Simulation summary

Within r2SCAN+D3(BJ), a neutral H interstitial defect (Hᵢ) in CuZrBr₆ (C2) (periodic cell with 32 atoms) is found to have a net spin moment of the cell of 3 μB and a largest spin moment on one atom of 0.469 μB.